We ran MACE-MPA-0 (machine-learned potential) on BiSb7 in R3m and found that its lowest zone-center optical phonon frequency (negative if imaginary) is 39.01 cm-1.

We ran DFT (PBE) on monoclinic GeO₆Si₂ in C2 (+2% uniaxial deformation along [100]) and found that its lowest zone-center optical phonon frequency (negative if imaginary) is 109.1 cm-1.